Computed values

With revTPSS, we obtain for ZrGeHf$_4$O$_{12}$ in I222 (remark: doubtful: it includes the strain energy of another functional's geometry) an energy of mixing from GeHf2O6 and ZrHf2O6 in the C222 structure of 0.836 meV/atom.